Computed values

## Ti5Ga3 (I4/mcm)
r²SCAN results
Ga–Ga nearest-neighbor distance: 2.48 Å
Ti–Ti nearest-neighbor distance: 2.48 Å
closest Ti–Ga contact distance: 2.67 Å

## NbCo4Ni (F-43m)
r²SCAN results
Co–Co nearest-neighbor distance: 2.33 Å
closest Co–Ni contact distance: 2.74 Å
closest Nb–Co contact distance: 2.74 Å

## Ca2Pt6SiB (R-3m)
r²SCAN results
closest Pt–B contact distance: 2.10 Å
closest Pt–Si contact distance: 2.45 Å
closest Ca–Pt contact distance: 3.04 Å

## PtCrO4 (I4_1md)
r²SCAN results
closest Cr–O contact distance: 1.91 Å
closest Pt–O contact distance: 1.96 Å

## Sc2Zr (C2/m)
r²SCAN results
Zr–Zr nearest-neighbor distance: 3.10 Å
Sc–Sc nearest-neighbor distance: 3.14 Å
closest Sc–Zr contact distance: 3.17 Å

## Sr8PdZn2 (C2/m)
r²SCAN+rVV10 results
Zn–Zn nearest-neighbor distance: 2.69 Å
closest Sr–Pd contact distance: 2.95 Å
closest Sr–Zn contact distance: 3.23 Å

## Hf2CoB2 (Cmmm)
r²SCAN results
B–B nearest-neighbor distance: 1.81 Å
closest Co–B contact distance: 2.47 Å
closest Hf–B contact distance: 2.48 Å

## Gd2W2O9 (Pbcn)
r²SCAN results
closest W–O contact distance: 1.75 Å
closest Gd–O contact distance: 2.22 Å

## LiTlSn2I6 (R3)
r²SCAN+rVV10 results
closest Li–I contact distance: 2.99 Å
closest Sn–I contact distance: 3.05 Å
closest Tl–I contact distance: 3.38 Å

## Pd2Cu2Al3 (R-3m)
r²SCAN results
closest Pd–Al contact distance: 2.57 Å
closest Cu–Al contact distance: 2.59 Å

## MgPdIn (I4mm)
r²SCAN results
closest Mg–Pd contact distance: 2.77 Å
closest Pd–In contact distance: 2.86 Å

## SnSeS (C2/m)
r²SCAN+rVV10 results
closest Sn–S contact distance: 2.57 Å
closest Sn–Se contact distance: 2.70 Å

## Sc2CoAuGa4 (Amm2)
r²SCAN results
closest Co–Ga contact distance: 2.43 Å
Ga–Ga nearest-neighbor distance: 2.48 Å
closest Au–Ga contact distance: 2.59 Å
closest Sc–Co contact distance: 2.68 Å
closest Sc–Au contact distance: 2.79 Å

## ordered SnSe0.5S0.5 (Pmn2_1)
r²SCAN+rVV10 results
closest Sn–S contact distance: 2.62 Å
closest Sn–Se contact distance: 2.75 Å

## KSnVSe4 (Pm)
r²SCAN+rVV10 results
closest V–Se contact distance: 2.58 Å
closest Sn–Se contact distance: 2.69 Å
closest K–Se contact distance: 3.27 Å

## Mn2WGe (I4/mmm)
r²SCAN results
Mn–Mn nearest-neighbor distance: 2.64 Å
closest W–Ge contact distance: 2.64 Å